We ran r2SCAN+rVV10 on the strontium cobalt molybdenum nitride SrCoMoN$_3$ (No. 14) and found that its heat of formation is -0.6 eV per atom.